Calculated properties

[hybrid DFT (HSE06)] ordered HgTe₀.₂₅S₀.₇₅ (P4̄3m) (remark: doubtful: it includes the strain energy of another functional's geometry): alloy formation enthalpy from the F4̄3m parent compounds HgTe and HgS = 29.16 meV per atom